First-principles data

CsRb₅Cl₆ (space group C2/m, No. 12); r²SCAN+rVV10; enthalpy of formation: -2.28 eV atom⁻¹
NaPuSiS4 (space group P-1); DFT-r2SCAN; enthalpy of formation: -1.47 eV atom⁻¹